MoO3 (Pna21, orthorhombic), O_i | HSE | charge-state transition level (+2/+1) referenced to the VBM 1.21 eV | charge-state transition level (+2/+1) under the CBM 1.87 eV | charge-state transition level (+1/0) referenced to the VBM 1.99 eV | charge-state transition level (+1/0) under the CBM 1.08 eV | charge-state transition level (0/-2) referenced to the VBM 2.36 eV | charge-state transition level (0/-2) under the CBM 0.72 eV
m-HfO2, Sn_Hf | HSE | charge-state transition level (+1/0) referenced to the VBM 0.16 eV | charge-state transition level (+1/0) under the CBM 5.53 eV | charge-state transition level (0/-2) referenced to the VBM 4.54 eV | charge-state transition level (0/-2) under the CBM 1.15 eV
wurtzite GaN, F_i–C_Ga pair | r²SCAN (remark: C_Ga–F_i(+2) can rearrange into a lower defect; C_Ga–F_i can rearrange into a lower defect) | charge-state transition level (+2/+1) referenced to the VBM -0.52 eV
Zr3HfO8 (I-42m, tetragonal), H_i | DD-RSH-CAM | charge-state transition level (+1/-1) referenced to the VBM 4.72 eV | charge-state transition level (+1/-1) under the CBM 2.10 eV